Calculated properties

At the DFT-HSE06 level, NiAs-type MgSe shows a computed band gap of 3.35 eV. When MgSe (zinc blende, F-43m) is measured, the band gap is 4.05 eV (300 K).
At the DFT-r2SCAN level, Nb5Ni6Sn6 (space group Cm) shows a ρ_calc of 8.11 g/cm^3, a decomposition energy (negative if stable) of 6 meV/atom, an atomization energy per atom of 4.97 eV/atom and an electronic DOS g(E_F) of 0.35 per eV per atom.
At the r²SCANh level, Cu1 Mg23 Mo7 N32 Re1 (space group P1) shows a formation energy of -0.93 eV/atom.
According to DFT-r2SCAN, a (101)-oriented surface of Ni2 Rh3 Ta10 (space group Pnnm) (nonmagnetic calculation) has an E_surf of 2.71 J/m2.
At the DFT-HSE06 level, H3 O4 Rb1 Ti1 (space group R-3) shows a total magnetic moment per atom of 0.00 Bohr magnetons per atom.
According to DFT-HSE06, Ba5 O9 Sn2 (space group I4/mmm) has a computed minimum direct band gap of 4.14 eV.
At the the study of doping limits (r²SCAN, against HSE06's band edges) level, Cu4 K3 Na1 Se4 (space group P4mm) shows an n-type Fermi-level pinning position below the conduction band edge of 1.35 eV and a p-type pinning energy relative to the VBM of -0.62 eV.
According to DFT-PBEsol, Bi1 Ca2 N1 Sr1 (space group P4/mmm) has a ρ_calc of 5.31 g/cm^3 and a decomposition energy (negative if stable) of 18 meV/atom.